Simulation summary

| crystal | space group | case | theory | result |
|---|---|---|---|---|
| Cu2V2O7 | Fdd2 | O 1s core level, reference: IrO2, in space group 136 | r²SCAN | core-level-to-VBM binding energy difference 528.58 eV; core-level shift -1.42 eV; initial-state CLS -2.36 eV; core-hole screening contribution to the binding energy shift 0.94 eV |
| ordered Sc₀.₂₅Ga₀.₇₅N | Cm | Sc 2p3/2 core level | HSE06 | core-level-to-VBM binding energy difference 396.95 eV |
| löllingite-type ruthenium diarsenide | - | As 3d5/2 core level | HSE06 | core-level-to-VBM binding energy difference 40.21 eV |
| cinnabar-type HgSe | P3221 | Se 3d5/2 core level | HSE06 | core-level-to-VBM binding energy difference 52.55 eV |